MoVSi (P4/nmm) was studied in OFR2, where its density of states within about 0.2 eV of the Fermi energy equals 0.651 states/eV per atom. Co$_2$Fe$_3$ (C2/m) (under biaxial strain of +1.2% in the (001) plane) was studied in hybrid DFT (HSE06), where its density of states within about 0.2 eV of the Fermi energy equals 0.249 states/eV per atom, its spin polarisation of the electronic states near the Fermi level equals -7.40 %, its maximum local spin moment equals 3.129 μ_B, its E$_{strained}$ − E$_{unstrained}$ equals 3.718 meV atom⁻¹ and its ⟨σ$_∥$⟩ (tension positive) equals 4.011 GPa. Within DFT (PBEsol), GaSH (P-6m2) is found to have a density of states within about 0.2 eV of the Fermi energy of 0.308 states/eV per atom and an average band velocity magnitude at E$_F$ of 7.037 10⁵ m/s. Within r²SCAN+D3(BJ), Zr2TiNb6 (Fmmm) (at 6 GPa) is found to have a density of states within about 0.2 eV of the Fermi energy of 1.465 states/eV per atom. InNbCu$_4$ (F$\bar{4}$3m) was studied in SCAN, where its density of states within about 0.2 eV of the Fermi energy equals 0.439 states/eV per atom, its spin polarisation of the electronic states near the Fermi level equals 76.85 % and its maximum local spin moment equals 1.320 μ_B. C40 VSi$_2$ (P6$_2$22) (under biaxial strain of +1% in the (11$\bar{2}$0) plane) was studied in SCAN, where its density of states within about 0.2 eV of the Fermi energy equals 0.552 states/eV per atom, its E$_{strained}$ − E$_{unstrained}$ equals 4.147 meV atom⁻¹ and its ⟨σ$_∥$⟩ (tension positive) equals 4.813 GPa. Within DFT (PBEsol), Te (Pm$\bar{3}$m) is found to have a density of states within about 0.2 eV of the Fermi energy of 0.574 states/eV per atom, an average band velocity magnitude at E$_F$ of 15.51 10⁵ m/s and an E − E(P3121) of 20.01 meV atom⁻¹. La$_3$AlS (Pm$\bar{3}$m) was studied in M06-SX, where its density of states within about 0.2 eV of the Fermi energy equals 0.355 states/eV per atom. Within DFT (r2SCAN), Sc$_2$SeS (R$\bar{3}$m) is found to have a density of states within about 0.2 eV of the Fermi energy of 0.488 states/eV per atom and an average band velocity magnitude at E$_F$ of 4.058 10⁵ m/s. Hf$_2$ZrCN$_2$ (P3m1) (+3% [11$\bar{2}$0] uniaxial strain) was studied in SCAN+rVV10, where its density of states within about 0.2 eV of the Fermi energy equals 0.254 states/eV per atom, its E$_{strained}$ − E$_{unstrained}$ equals 13.85 meV atom⁻¹ and its uniaxial stress σ (positive in tension) equals 12.40 GPa. Yb2ScInO (P4/mmm) was studied in DFT (PBEsol), where its density of states within about 0.2 eV of the Fermi energy equals 3.486 states/eV per atom, its isotropic shear modulus μ (Hill approximation) equals 56.41 GPa, its isotropic Young's modulus in the Voigt–Reuss–Hill (VRH) scheme equals 137.3 GPa, its C11 equals 157.3 GPa, its C12 equals 25.92 GPa and its C13 equals 56.16 GPa. L12 PdCu3 (Pm-3m) (at 3 GPa) was studied in DFT (PBEsol), where its density of states within about 0.2 eV of the Fermi energy equals 0.383 states/eV per atom and its average band velocity magnitude at E$_F$ equals 6.931 10⁵ m/s.